First-principles data

DFT (PBEsol) predicts that the In$_{\mathrm{Si}}$ defect in fluorite-type CoSi$_2$ (1-in-16 replacement) has a D(E) averaged from about 0.4 eV below to about 0.4 eV above E$_F$ of 0.395 states/eV per atom.
DFT (PBEsol) gives the neutral Vac$_{\mathrm{Ti}}$ defect (next to 6 N) in Ti$_2$VCN$_2$ (space group P3m1, #156) (simulation box of 24 atoms) a D(E) averaged from about 0.4 eV below to about 0.4 eV above E$_F$ of 0.349 states/eV per atom.